CuAu-type In0.5Ga0.5As by r2SCAN+rVV10 (remark: without LO-TO splitting) => top zone-centre optical mode 247 1/cm